DFT results

With r2SCAN, we obtain for NiMg₃Y₄ in P4/mmm, tetragonal a σ_abs/V for a small spherical nanoparticle in water at λ = 400–700 nm of 22 μm²/μm³ and a σ_abs/V for a small spherical nanoparticle in water at λ = 700–1350 nm of 7.4 μm²/μm³.
With r2SCAN, we obtain for SnGa₂Pd₉ in P4/mmm, tetragonal a product of resistivity and electron mean free path along the least favourable axis of 12.1 ×10⁻¹⁶ Ω m².
Calculations on Ba2DyTaO6 in Fm-3m with r2SCAN shifted to the HSE06 gap (remark: 4f levels left out) yield a static index of refraction (electronic only) of 2.01, an optical dielectric constant of 4.04, a refractive index n (λ = 589 nm) of 2.05, a νd of 37, a direct absorption onset at α = 1 μm⁻¹ of 5.17 eV and a computed E_onset − Eg of 0.20 eV.
Calculations on MnAg₂KBr₆ in P1, triclinic with r2SCAN+U+rVV10 yield a maximum spin moment within an atomic sphere of 4.53 μB.
With r2SCAN+rVV10, we obtain for Bi₃YLa₂ in P3̄m1, trigonal a Drude plasma energy ħΩ_p of 1.43 eV, a root-mean-square Fermi velocity of 5.14 ×10⁵ m/s, a resistivity–mean free path product (ρλ) of 127 ×10⁻¹⁶ Ω m², a smallest intraband plasma frequency of 1.40 eV, an ωp,max of 1.44 eV and a ρ × λ (best axis) of 126 ×10⁻¹⁶ Ω m².
Calculations on LuNiGa4 in Cmcm with r2SCAN yield a dNN(Ni–Ga) of 2.33 Å, a distance between nearest gallium atoms of 2.60 Å and a dNN(Lu–Ga) of 2.84 Å.
With r2SCAN + SOC, we obtain for Ga₃Ru₄Cr in I4/mmm, tetragonal a MAE density of -0.89 MJ/m³, a magnetic anisotropy ΔE of -0.60 meV per magnetic atom and a net spin magnetization of 0.14 T.
Calculations on BaPd4As3 in P4/mmm with r2SCAN yield a principal component of the electric field gradient at the barium site of -5.10 ×10²¹ V/m², an EFG asymmetry (Ba) of 0.00, a size of the Ba NMR quadrupolar coupling CQ of 29.1 MHz and a highest-frequency Ba NQR line of 14.5 MHz.
Calculations on BiCu₂Pd₅ in I4/mmm, tetragonal with r2SCAN yield an electronic DOS at the Fermi energy of 0.55 per eV per atom.
Calculations on BiGaCr2S6 in P21/m with r2SCAN yield an n-type DOS effective mass of 5.0 m₀, an electron effective density of states (Nc) at 300 K of 2.8e+20 per cm³, an E(next same-spin CB) − E(lowest CB) of 0.00 eV, a hole mass of 1.8 m₀, a density of states effective mass of holes of 1.3 m₀ and a VB effective density of states at 300 K of 3.8e+19 per cm³.
With r2SCAN, we obtain for Hf5Al3C in P63/mcm a density of states at the Fermi level with spin-orbit coupling of 0.67 per eV per atom and a cohesive energy per atom with spin-orbit coupling (SOC) of 5.92 eV per atom.
With r2SCAN+U+rVV10, we obtain for LiMnIn2Cl5 in Cmc21 a hole eff. mass (c direction) of 0.71 m₀, a hole effective mass along a of 1.3 m₀ and a m*h,b of 15 m₀.